Computed values

Al5SnAs3Te [Cm] / r²SCAN / bulk elastic modulus 61 GPa
intermetallic ScCoGa5 [P4/mmm] / r²SCAN / bulk elastic modulus 105 GPa
magnesium cadmium iron oxide (Mg30CdFeO32) [P4/mmm] / r2SCAN+U / bulk elastic modulus 166 GPa
lead tin telluride (PbSnTe2) [R-3m] / r2SCAN+rVV10 / bulk elastic modulus 46 GPa
BSI [Pca21] / r2SCAN+rVV10 / bulk elastic modulus 34 GPa
intermetallic PdAu2 [Immm] / r²SCAN / bulk elastic modulus 165 GPa
strontium scandium hafnium nitride (SrScHf2N4) [Imma] / r²SCAN / bulk elastic modulus 202 GPa
Sr2Ag(BO3)2 [C2/m] / r²SCAN / bulk elastic modulus 80 GPa
manganese rhodium germanide (MnRhGe) [Ima2] / r²SCAN / bulk elastic modulus 155 GPa
intermetallic V4Ni2Pt3 [Immm] / r²SCAN / bulk elastic modulus 215 GPa
Hg5Cd5Te2S8 [I-4] / r2SCAN+rVV10 / bulk elastic modulus 54 GPa
gallium zirconium fluoride (GaZrF7) [P21] / r²SCAN / bulk elastic modulus 70 GPa
LaNb3O6 [P-62m] / r²SCAN / bulk elastic modulus 165 GPa
cobalt manganese oxide (CoMnO2) [I-42d] / r2SCAN+U / bulk elastic modulus 131 GPa
rubidium mercury cadmium telluride (Rb2HgCd2Te4) [I222] / r2SCAN+rVV10 / bulk elastic modulus 20 GPa
Ni3SiP12 [R-3] / r²SCAN / bulk elastic modulus 116 GPa